## Sc4BiTeS2 (Pmmm)
r²SCAN results
remark: doubtful: the cell and its end members may not have kept one structure
ΔH_mix relative to Sc4BiS3 (Pmmm) and Sc4BiTe3 (Pmmm): 117.3 meV atom⁻¹